DFT results

According to PET-OMAD-S (machine-learned potential), Pd5PbP (P4/mmm) (remark: without LO-TO splitting) has a highest Γ-point phonon frequency of 318 cm^-1.
At the PET-OMat-S (machine-learned potential) level, Sr2YScAg4Zn4 (C2/m) (remark: without LO-TO splitting) shows a highest Γ-point phonon frequency of 181 cm^-1.
According to GGA-PBEsol, BaSb3 (P21/c) (remark: without LO-TO splitting) has a highest Γ-point phonon frequency of 168 cm^-1.
According to EAM (force field), TiAgAl (P63/mmc) (remark: without LO-TO splitting) has a highest Γ-point phonon frequency of 268 cm^-1.
According to EAM (force field), CuPtAl12 (R-3) (remark: without LO-TO splitting) has a highest Γ-point phonon frequency of 316 cm^-1.
At the DFT-LDA level, FeCo2Ni9 (P4/mmm) (remark: without LO-TO splitting) shows a highest Γ-point phonon frequency of 299 cm^-1.
According to GGA-PBEsol, PuSe (Pm-3m) (remark: without LO-TO splitting) has a highest Γ-point phonon frequency of 122 cm^-1.
According to HSE06 hybrid DFT, BaCaP (P4/nmm) (remark: without LO-TO splitting) has a highest Γ-point phonon frequency of 242 cm^-1.
According to SevenNet-0 (machine-learned potential), GdCuO3 (R-3c) (remark: without LO-TO splitting) has a highest Γ-point phonon frequency of 534 cm^-1.
At the SevenNet-0 (machine-learned potential) level, AuRhO2 (P63/mmc) (remark: without LO-TO splitting) shows a highest Γ-point phonon frequency of 467 cm^-1.
At the GGA-PBEsol level, AuAlSiO4 (I-4) (remark: without LO-TO splitting) shows a highest Γ-point phonon frequency of 950 cm^-1.
According to PET-OMat-S (machine-learned potential), Ir3Co4Ru (Cm) (remark: without LO-TO splitting) has a highest Γ-point phonon frequency of 241 cm^-1.
According to PET-OMAD-S (machine-learned potential), In3AlSb3P (P3m1) (remark: without LO-TO splitting) has a highest Γ-point phonon frequency of 308 cm^-1.
According to PET-MAD-S 1.6+D3(BJ) (machine-learned potential), Ba2SrMgS4 (P2/m) (remark: without LO-TO splitting) has a highest Γ-point phonon frequency of 280 cm^-1.
According to r2SCAN meta-GGA, Pd4Mn5 (Immm) (remark: not the ground state; doubtful: it relaxed to a cell whose proportions differ from the given one's by over 8%; without LO-TO splitting) has a highest Γ-point phonon frequency of 234 cm^-1.
At the GGA-PBEsol level, Cs2LaRuO6 (Fm-3m) (remark: without LO-TO splitting) shows a highest Γ-point phonon frequency of 744 cm^-1.